Computed values

crystal, space group, case, theory, density of states within about 0.4 eV of the Fermi level [states/eV per atom]
Ba8AuAg3, R-3m, "neutral Ag vacancy, 24-atom cell", PBEsol, 1.112